Pb3SnCs4I12 (space group Im-3m, #229) | PET-MAD-S 1.6 (machine-learned potential) | ΔEf -1.29 eV per atom